α-cristobalite SiO₂(101) slab bearing 4.9 single silanols (≡Si-OH) per square nanometer of surface, band of the C-H stretch of CH3 bonded to N (one mode per cell) at the reacting site after the step O-H* + HfCp(NMe2)3 → O-Hf(NMe2)3* + CpH, supercell cross-section 1.6 nm²; r²SCAN+rVV10 (remark: not checked against measurements; the product may have lower forms); infrared intensity per cell for polarization perpendicular to the surface 8.9 km/mol